Simulation summary

compound & space group & system & theory & result \\
\hline
Mg₃TlN & Pm3̄m & - & GGA-PBEsol & electronic density of states near the Fermi level (within about 0.2 eV) 0.291 states/eV per atom; Voigt–Reuss–Hill shear modulus 45.31 GPa; VRH-averaged elastic modulus E 112.9 GPa; elastic constant C$_{11}$ 115.7 GPa; elastic constant C$_{12}$ 53.48 GPa; elastic constant C$_{44}$ 58.33 GPa \\
ordered Al$_{0.5}$In$_{0.5}$SiS$_{3}$ & Cm & +1.2% strain applied along the [100] axis & HSE06+D3(BJ) & theoretical minimum direct band gap 2.469 eV; strain energy E$_{s}$ 0.398 meV atom⁻¹; uniaxial tensile stress (negative in compression) 0.512 GPa \\
BaSi (barium monosilicide) & Pnma & - & BLYP & electronic density of states near the Fermi level (within about 0.4 eV) 0.430 states/eV per atom \\
CdSiAs$_{2}$ (cadmium silicon diarsenide) & P$\bar{4}$m2 & - & LDA & electronic density of states near the Fermi level (within about 0.2 eV) 0.099 states/eV per atom; Voigt–Reuss–Hill shear modulus 27.22 GPa; VRH-averaged elastic modulus E 72.35 GPa; elastic constant C$_{11}$ 102.9 GPa; elastic constant C$_{12}$ 46.55 GPa; elastic constant C$_{13}$ 56.83 GPa \\